DFT results

* amorphous InGaZnO$_{4}$ (a-InGaZnO$_{4}$), O atom (bonded to 1 In, 1 Ga and 1 Zn; 3.02 Å from the defect) at an O vacancy holding two H (charge +2; as one H on metal and a hydroxyl; the missing O was bonded to 2 Ga and 1 Zn; nearest metals Ga at 2.0 Å, Zn at 2.1 Å, Ga at 2.5 Å, Ga at 3.1 Å and In at 3.4 Å): DFT-r2SCAN (remark: such values missed their lab check; a learned potential made the glass) ¹⁷O C_Q 3.90 MHz, EFG tensor asymmetry 0.42